[TeOF5]- in aqueous media, singlet state, octahedral geometry
functional: B3LYP-D4/C-PCM with no outer waters
harmonic frequency of the highest-energy normal mode: 784 cm^-1

fluorosilicate glass (SiOF) with 7% F (modelled as Si36F8O68), reaction Si-O + HF → Si-F + H-O of one molecule with one Si-O bond, at one 1.63 Å bond picked for a low product, with the attacked Si bonded to 4 O, and the leaving O to 2 Si at an angle of 123° to the bond
functional: transition-state theory on r2SCAN+rVV10
remark: not checked against measurements; the glass is a bond-switching model; no tunnelling or back reaction
log10 of the pre-exponential factor in s⁻¹ at 25 °C, including the zero-point contribution: 13.5
log10(k/s⁻¹) at 400 °C, with the molecule already next to the bond: 3.9
log₁₀ of the pseudo-first-order rate constant per bond in s⁻¹, in equilibrium with gas at 1 bar and 400 °C: 0.1
log10 of the pre-exponential factor in s⁻¹ at 400 °C, including the zero-point contribution: 12.7
log10(k/s⁻¹) at 900 °C, with the molecule already next to the bond: 7.4
log₁₀ of the pseudo-first-order rate constant per bond in s⁻¹, in equilibrium with gas at 1 bar and 900 °C: 2.5

(0001)-oriented crystalline SiO2 (α-quartz) with 9.7 geminal surface hydroxyls per nm², surface O atom (bonded to H, and to C of the adsorbate; accepting an H bond from O, donating an H bond to O; 0.7 Å above the adsorbate-free surface's top heavy atom) beside reacted CF2 (turned into CHF2O (with OH from the slab, on Si)), θ = 0.70 nm⁻²
functional: r2SCAN+rVV10
remark: other products may be lower
d_O-H: 0.99 Å
length of the O-C bond to the adsorbed species: 1.36 Å
length of the hydrogen bond donated to oxygen, measured between H and the acceptor: 1.74 Å
hydrogen-bond distance to the H of the donor O–H group: 1.78 Å

uncovered (0001) face of ruthenium, C atom (bonded to 3 H and C; one of 4 alike) of intact adsorbed Hf(NEtMe)4, θ = 0.63 nm⁻²
functional: PBEsol ΔSCF on r2SCAN+rVV10 geometries
remark: its lab check passed, but had no case like this
C 1s core-electron binding energy (CEBE) from E_F on a scale anchored to one measured line: 284.61 eV

Al/Co-terminated CoAl(110) with adsorbed Al(CH2CHCH2)
functional: rev-vdW-DF2
net Bader charge of the adsorbate: 0.33 e
work function change upon adsorption at one adsorbate per 0.91 nm²: -0.90 eV
wavenumber of the stiffest harmonic adsorbate mode: 3041 cm^-1

Ta2O5 glass, reaction Ta-O + H2O → Ta-OH + H-O of one molecule with one Ta-O bond, precursor complex for attack at the Ta of one TaO6 unit, on a typical 2.07 Å bond whose leaving O is shared by 3 Ta at 106° and 106° to it
functional: r2SCAN+rVV10
remark: a learned potential made the glass; other bonds change too
atoms-in-molecules (AIM) charge on the Ta undergoing attack: 2.96 e
partial charge (Bader) on the leaving O: -1.24 e
Bader charge of the molecule-derived O: -1.33 e
q_Bader(transferred H): 0.66 e

the gas-phase ligand exchange MoCp2Cl2 + AlH3 → MoHCp2Cl + AlH2Cl
functional: ωB97M-V//ωB97X-D3(BJ)
remark: not checked against measurements
298 K reaction enthalpy: -115.9 kJ mol⁻¹
molar Gibbs energy change on reaction at 100 °C and a pressure of 1 bar: -117.6 kJ mol⁻¹
molar Gibbs energy change on reaction at 200 °C and a pressure of 1 bar: -118.0 kJ mol⁻¹
molar Gibbs energy change on reaction at 300 °C and a pressure of 1 bar: -118.4 kJ mol⁻¹
molar Gibbs energy change on reaction at 400 °C and a pressure of 1 bar: -118.7 kJ mol⁻¹

perovskite SrTiO3 with 1 Ga substituting for Ti and 1 H interstitial per 4 formula units, configuration: lowest-energy found, stress: none, space group: Pm, axes: pseudocubic (a ≤ b ≤ c)
functional: DFT-PBEsol
remark: not checked against measurements; the cell is polar, so this may be a frozen ferroelectric's response; omits the quantum motion that keeps real SrTiO3 non-polar; includes local shifts around the defects
formal-charge ionic polarization: 14.0 μC cm⁻²